Calculations on a rhenium atom occupying an aluminum lattice site (Re_{Al}) in wurtzite AlN (charge +2, spin 1, about C3v symmetry, nucleus: N with 4 Al at 1.87 to 1.90 Å, 3.72 Å from the atom with the most spin, mean of 6 alike) with PBEsol on HSE06 geometries yield an isotropic ¹⁴N hfcc of 0.54 MHz, an axial part b of the ¹⁴N hyperfine interaction (A∥ = a_iso + 2b) of 0.14 MHz, an e²Qq/h (¹⁴N) of 0.05 MHz and an atomic spin population (Voronoi partitioning) of 0.005 electrons.